Formula  Case  Functional  Remark  Result
Cu₂O(100) surface bearing 5.6 bridging OH groups per nm², representing the native oxide of copper  reaction Ta(NMe2)5 → Ta(NMe2)4* + NMe2* (with further changes of bonds; Ta(NMe2)5 = pentakis(dimethylamido)tantalum), 1.43 nm² cell  optB88-vdW//r2SCAN+rVV10  not checked against measurements; other bonds change too  reaction energy before product desorption, relative to the separated reactants, with the surface annealed -2.02 eV
decomposition of surface-bound MoOCl₃ to surface-bound MoCl₃ and oxygen adatom on Mo(110)  -  rev-vdW-DF2  this method puts whole depositions too far uphill  surface reaction energy ΔE, each adsorbate in its own cell 0.12 eV